Computed values

S<sub>7</sub>Se<sub>3</sub>Sn<sub>4</sub>Zr (space group #156), As dopant on a Se site (site 1 of 3), site fraction 1/9 by rVV10 (remark: doubtful: the moment doesn't fit the electron count, so bands are partly filled on this k-mesh) → net spin moment of the cell 0.738 μB, largest spin moment on one atom 0.181 μB
PdZn5 (space group Amm2), (010) surface, 4.2 Å film by PBEsol → surface energy 1.32 J/m2
(001) AuCaZn<sub>2</sub> surface (space group #63), 10.2 Å thick by PET-MAD-S 1.6 (machine-learned potential) → surface energy 0.98 J/m2
Ir2PdSn4 (space group R-3m), Cd substituting for Sn (6-fold site), 1 in 16 by PET-OMat-S (machine-learned potential) → substitution energy 0.69 eV
Nb<sub>2</sub>Te (space group #129), free-standing 2D crystal, 1-layer slab by HSE06+D3(BJ) → computed band gap 0.00 eV
(101) Br<sub>2</sub>Cl<sub>4</sub>Cs<sub>2</sub>S surface (space group #139), 11.9 Å thick by PBEsol → ionization energy 6.09 eV
MnFeSn4 (space group I422), (100) surface, 9.7 Å film by LDA → work function 4.52 eV
LaRuNiAs2 (space group P4/nmm), (100) surface, 6.4 Å film by HSE06 → computed band gap 0.00 eV
BrCl<sub>5</sub>Rb<sub>2</sub>Ti (space group #107) by HSE06 → lattice constant a 7.242 Å, lattice constant c 10.28 Å, density 2.931 g/cm³, mean distance to the nearest neighbour 2.642 Å, mean distance from Rb to its 12 nearest neighbours 3.631 Å
SrIn6Ga2 (space group P4/mmm), Tl substituting for Ga, 1 in 8 by r2SCAN → lattice constant a 4.569 Å, lattice constant c 11.20 Å, mean distance from the doped site to its nearest neighbour 2.739 Å, change in volume per atom 1.638 %
(001) GaP surface (space group #136), 5.8 Å thick by r2SCAN → computed smallest direct gap 1.134 eV; vs measured: bulk GaP (F-43m): smallest direct gap 2.74 eV
Pd2InGa2 (space group Cm) by SevenNet-l3i5 (machine-learned potential) → energy of mixing from Pd2In3 and Pd2Ga3 in the P-3m1 structure 12.87 meV/atom
Mg<sub>3</sub>TiZn<sub>8</sub> (space group #156), Sn dopant on a Mg site (next to 4 Mg and 12 Zn), site fraction 1/9 by r2SCAN → lattice constant a 5.109 Å, lattice constant c 8.381 Å, mean distance from the doped site to its 16 nearest neighbours 3.087 Å, change in volume per atom 1.076 %
(11-20) Ga<sub>5</sub>Sr surface (space group #191), 4.6 Å thick by r2SCAN+SOC → work function 3.83 eV
SrCa2Zn3 (space group P4/mmm), (110) surface, 10.4 Å film by BLYP → density of states within about 0.2 eV of the Fermi level 0.760 states/eV per atom
(010) Cu<sub>2</sub>GeHgS<sub>3</sub>Te surface (space group #8), 7.9 Å thick by PBEsol → surface energy 0.39 J/m2
SSe<sub>4</sub>Te<sub>3</sub>Zn<sub>8</sub> (space group #6) by DSH → computed widest gap near the Fermi level 1.931 eV, computed gap between filled and empty levels 1.931 eV
Fe<sub>2</sub>Gd (space group #227), neutral interstitial C atom, 24 atoms per supercell by PBEsol → largest shift of a host atom 0.448 Å
NbRh (space group #10), Co dopant on a Rh site (site 2 of 2), site fraction 1/12 by HSE06 → density of states within about 0.4 eV of the Fermi level 0.633 states/eV per atom
(001) CuSi<sub>4</sub>Zr<sub>2</sub> surface (space group #63), 3.7 Å thick by EV93 → work function 3.93 eV
AlAsGa<sub>3</sub>N<sub>2</sub>P (space group #6) by LDA → formation energy -0.47 eV/atom
Ge<sub>5</sub>Si<sub>2</sub>Sn (space group #25), In dopant on a Sn site, site fraction 1/4 by r2SCAN → substitution energy 0.43 eV
(111) L12 Co<sub>3</sub>V surface, 10.0 Å thick by r2SCAN (remark: doubtful) → density of states within about 0.2 eV of the Fermi level 0.639 states/eV per atom, spin polarisation near the Fermi level -77.39 %, largest spin moment on one atom 1.756 μB
MnNi<sub>2</sub>S<sub>6</sub> (space group #12), free-standing 2D crystal, 1-layer slab by r2SCAN → net magnetic moment 0.33 μB/atom